According to r²SCAN+rVV10, CdBaO2 [Pnma, orthorhombic] has a D_calc of 7.02 g/cm^3 and an E_coh per atom of 4.43 eV atom⁻¹. According to r²SCAN+D4, HgBrCl [Cmc21, orthorhombic] has a computed bandgap energy of 2.94 eV.